When hexagonal GaInO₃ (P6₃/mmc) is calculated with r²SCAN+rVV10, the enthalpy of formation is -2.0 eV/atom.
When Zr substituting for Ta in TaWMo4Al2 (R-3m) (1 in 4) is calculated with HSE06, the energy of substitution is 0.8 eV.